{"compound": "Cu-Sn compound CuSn₂", "system": "thin (001)-oriented layer, about 12 Å thick, with Sb for the outermost Sn", "method": "DFT (LDA)", "remark": "doubtful", "density of states within about 0.2 eV of the Fermi level [states/eV per atom]": 0.285}
{"compound": "monoclinic Ag-Al compound Ag₃Al₇", "space_group": "C2/m, No. 12", "system": "(110) facet, 11.5 Å film", "method": "DFT-PBEsol", "density of states within about 0.2 eV of the Fermi level [states/eV per atom]": 0.383}
{"compound": "tetragonal Rh-Pd compound RhPd₈", "space_group": "I4/mmm, No. 139", "system": "(110) facet, 5.8 Å film", "method": "vdW-DF2", "remark": "doubtful", "density of states within about 0.2 eV of the Fermi level [states/eV per atom]": 2.196}
{"compound": "tetragonal lanthanum rhodium silicide LaRh₂Si₂", "space_group": "I4/mmm, No. 139", "system": "(100) facet, 8.2 Å film", "method": "DFT (r2SCAN)", "density of states within about 0.2 eV of the Fermi level [states/eV per atom]": 0.424}
{"compound": "cubic Mg-Ir-Co-Al compound MgIrCoAl", "space_group": "F4̄3m, No. 216", "system": "(110) facet, 4.2 Å film", "method": "DFT-PBEsol", "density of states within about 0.2 eV of the Fermi level [states/eV per atom]": 1.121, "spin polarisation near the Fermi level [%]": -53.05, "largest spin moment on one atom [μB]": 1.423}
{"compound": "monoclinic Ba-Mg-In compound Ba₂Mg₆In", "space_group": "C2/m, No. 12", "system": "(100) facet, 21.2 Å film", "method": "DFT-PBEsol", "remark": "doubtful", "density of states within about 0.2 eV of the Fermi level [states/eV per atom]": 0.669}
{"compound": "hexagonal Zr-Ir-Rh-Al compound Zr₃Ir₂RhAl₃", "space_group": "P6̄2m, No. 189", "system": "(101̄0) facet, 6.1 Å film", "method": "DFT (r2SCAN)", "density of states within about 0.2 eV of the Fermi level [states/eV per atom]": 0.708}
{"compound": "tetragonal yttrium zirconium nitride YZr₂N₃", "space_group": "I4/mmm, No. 139", "system": "(001) facet, 7.0 Å film", "method": "DFT-PBEsol", "density of states within about 0.2 eV of the Fermi level [states/eV per atom]": 0.230}
{"compound": "tetragonal Pd-Ni-Sn compound PdNiSn₄", "space_group": "P4/mmm, No. 123", "method": "DFT (r2SCAN)", "density of states within about 0.2 eV of the Fermi level [states/eV per atom]": 0.384}
{"compound": "TaNbWMo", "space_group": "P4mm", "system": "(110) surface, 11.3 Å film", "method": "DFT-PBEsol", "density of states within about 0.2 eV of the Fermi level [states/eV per atom]": 0.805}
{"compound": "tetragonal Mg-Rh-Pd compound Mg₅Rh₄Pd", "space_group": "P4/mmm, No. 123", "system": "(110) facet, 8.8 Å film", "method": "MS1", "remark": "doubtful", "density of states within about 0.2 eV of the Fermi level [states/eV per atom]": 0.445}
{"compound": "orthorhombic hafnium titanium nitride HfTi₂N₂", "space_group": "Immm, No. 71", "system": "(010) facet, 4.1 Å film", "method": "r2SCAN+SOC", "density of states within about 0.2 eV of the Fermi level [states/eV per atom]": 0.735}
{"compound": "orthorhombic TiSe (titanium(II) selenide)", "space_group": "Pnma, No. 62", "system": "(110) facet, 4.5 Å film", "method": "DFT (LDA)", "density of states within about 0.2 eV of the Fermi level [states/eV per atom]": 1.310}
{"compound": "Y2Ni2Cu3", "space_group": "C2/m", "system": "(100) surface, 13.2 Å film", "method": "rev-vdW-DF2", "density of states within about 0.2 eV of the Fermi level [states/eV per atom]": 0.555}
{"compound": "monoclinic SbVS₄", "space_group": "P2/m, No. 10", "system": "two-dimensional crystal, 2 layers", "method": "DFT (LDA)", "remark": "doubtful", "density of states within about 0.2 eV of the Fermi level [states/eV per atom]": 0.337}
{"compound": "cubic Po (polonium)", "space_group": "Pm3̄m, No. 221", "system": "(110) facet, 11.7 Å film", "method": "hybrid DFT (HSE06)", "remark": "doubtful", "density of states within about 0.2 eV of the Fermi level [states/eV per atom]": 0.457}